Calculated properties

crystal; space group; case; functional; result
beta-Cr2N; P-31m; at 16 GPa; LAK; D(E) averaged from about 0.2 eV below to about 0.2 eV above E_F 0.971 states/eV per atom
GeIBr; C2/m; -; LDA; electron band mass 0.31 m0